Simulation summary

DFT (PBEsol) gives an atomically thin sheet of In5GaTe5Se a mixing energy relative to isostructural In5GaSe6 and In5GaTe6 sheets of 11.99 meV per atom.
LAK predicts that an atomically thin sheet of In5GaTe4Se2 (remark: doubtful: it includes the strain energy of another functional's geometry) has a mixing energy relative to isostructural In5GaSe6 and In5GaTe6 sheets of 2.572 meV per atom.